Simulation summary

Task: estimate the r2SCAN result for Sc3GaN4 (space group R3m).
Answer: formation energy -1.7 eV/atom

Q: What does r2SCAN+U+rVV10 give for V(AsO4)F (space group C2/c)?
A: The formation energy is -2.0 eV/atom.

Q: What does r2SCAN give for AlV2O4 (space group Fd-3m)?
A: The formation energy is -2.8 eV/atom.

Q: What does r2SCAN give for MnAu5 (space group P-3m1)?
A: The formation energy is -0.1 eV/atom.

Task: estimate the r2SCAN result for Ru₃Pt₃Ga (space group P-1, #2).
Answer: formation energy -0.2 eV/atom

Task: estimate the r2SCAN+U+rVV10 result for Bi₂Ni₂O₅ (space group P-1, #2).
Answer: formation energy -1.2 eV/atom

Q: What does HSE06 give for Sr₂RuO₅ (space group C2/c, #15)?
A: The formation energy is -1.9 eV/atom.

Q: What does r2SCAN give for Co₂CuGe₃ (space group P2₁/c, #14)?
A: The formation energy is 0.0 eV/atom.